Calculated properties

Crystal & System & Theory & Remark & Bader charge transfer from defect to electrode, in electrons gained by the electrode & Shortest Hf-Hf distance across the vacancy [angstrom] \\
\hline
oxygen vacancy in a stack of (010)-oriented monoclinic HfO2 between two TiN(001) electrodes & 4.4 Å from the electrode's outer plane at interface 1, in the monoclinic HfO2, at a site bonded to 4 Hf, 9.4×10¹³ per cm² & r2SCAN & one site in one model & 0.02 & 3.18 \\